Computed values

Calculations on Cr₁₄MoW (No. 123) with DFT-r2SCAN yield a tungsten site moment of -0.84 Bohr magnetons and a molybdenum site moment of -1.04 Bohr magnetons.
Calculations on Sn₂MnSe₃ (No. 62) with r2SCAN+rVV10 yield a Mn-site Vzz of 1.09 ×10²¹ V/m², an electric field gradient asymmetry η at the manganese nucleus of 0.81, an absolute value of the nuclear quadrupole coupling constant of manganese of 8.66 MHz and a highest-frequency Mn NQR line of 2.36 MHz.
Calculations on MnRh3Zn3 (R-3m) with DFT-r2SCAN yield a lightness in the CIE L*a*b* color space of 79, a CIELAB a* of 3, a color parameter b* of 1 and a C*ab of 3.
With r2SCAN+rVV10, we obtain for CsCl-type lead monoselenide a Pb 6s partial density of states at the Fermi level per eV per Pb atom of 0.053, a Pb 6p partial density of states at the Fermi level per eV per Pb atom of 0.12 and a Se 4p partial density of states at the Fermi level per eV per Se atom of 0.43.